Computed values

At the DFT (PBEsol) level, Sb solute at the Σ13 (320)/[001] symmetrical tilt grain boundary of fcc Cu (one impurity atom per 0.69 nm²) (remark: only its sign in r2SCAN was checked against measurements) shows a Rice-Wang embrittlement energy per solute atom, signed negative for embrittlers and positive for cohesion enhancers, solute not redistributed after cleavage of -0.86 eV.